Computed values

rhombohedral ordered Mg0.5Zn0.5SnO3 [R3], +1.2% biaxial strain in the (0001) plane by rigid-ion Morse (force field) → energy relative to the unstrained structure 3.443 meV/atom, avg. in-plane stress (+ = tension) 4.002 GPa
trigonal ordered Ga0.5Al0.5N [P3m1], +3% biaxial strain in the (0001) plane by PBEsol → energy relative to the unstrained structure 25.32 meV/atom, avg. in-plane stress (+ = tension) 11.90 GPa
rutile SnO2 [P42/mnm], +2% biaxial strain in the (110) plane by rigid-ion Morse (force field) → energy relative to the unstrained structure 14.50 meV/atom, avg. in-plane stress (+ = tension) 9.301 GPa
rhombohedral GeScSbTe4 [R3m], -1.6% biaxial strain in the (0001) plane by LDA → energy relative to the unstrained structure 3.835 meV/atom, avg. in-plane stress (+ = tension) -1.315 GPa
Ta3WC4 [C2/m], +3% biaxial strain in the (001) plane, other dimensions held by PET-OMAD-S (machine-learned potential) → energy relative to the unstrained structure 41.78 meV/atom, avg. in-plane stress (+ = tension) 19.48 GPa
tetragonal ordered AlP0.5Sb0.5 [P-4m2], -1.2% uniaxial strain along [100] by PBE+D3 → energy relative to the unstrained structure 1.129 meV/atom, tension-positive uniaxial stress -1.203 GPa
monoclinic ordered Mg0.25Zn0.75O [Pm], +1.5% biaxial strain in the (010) plane by PET-OMAD-S (machine-learned potential) → energy relative to the unstrained structure 3.500 meV/atom, avg. in-plane stress (+ = tension) 3.182 GPa
rhombohedral Sb2Se2Te [R-3m], +1% biaxial strain in the (0001) plane by PBE+D3(BJ) → energy relative to the unstrained structure 1.334 meV/atom, avg. in-plane stress (+ = tension) 0.786 GPa
Li2PNO2 [Cmc21], +2% biaxial strain in the (010) plane by revPBE+D3(BJ) → energy relative to the unstrained structure 4.792 meV/atom, avg. in-plane stress (+ = tension) 3.981 GPa
orthorhombic ordered Cd1.5Zn1.5CTe [Cmm2], +2.4% biaxial strain in the (001) plane by PBE → energy relative to the unstrained structure 7.748 meV/atom, avg. in-plane stress (+ = tension) 2.417 GPa
monoclinic GeSi2O6 [C2], +0.75% uniaxial strain along [001] by rigid-ion Morse (force field) → energy relative to the unstrained structure 0.183 meV/atom, tension-positive uniaxial stress 0.576 GPa
Co5Pd3 [Pm], -0.5% biaxial strain in the (100) plane by SevenNet-l3i5 (machine-learned potential) → energy relative to the unstrained structure 0.542 meV/atom, avg. in-plane stress (+ = tension) -1.331 GPa
monoclinic ordered ScGa0.5Al0.5O3 [Cm], -3% uniaxial strain along [010] by r²SCAN+D3(BJ)-ATM → energy relative to the unstrained structure 9.827 meV/atom, tension-positive uniaxial stress -9.817 GPa
α-CsCl [Pm-3m], -1.5% biaxial strain in the (111) plane by PBE → energy relative to the unstrained structure 1.252 meV/atom, avg. in-plane stress (+ = tension) -0.310 GPa
tetragonal ordered InP0.2As0.8 [I-4], -1% uniaxial strain along [100] by GFN1-xTB (tight binding) → energy relative to the unstrained structure 0.259 meV/atom, tension-positive uniaxial stress -0.313 GPa
tetragonal Sr2NbTiO6 [P4/mmm], +1.5% biaxial strain in the (100) plane by PET-OMAD-S (machine-learned potential) → energy relative to the unstrained structure 6.534 meV/atom, avg. in-plane stress (+ = tension) 5.436 GPa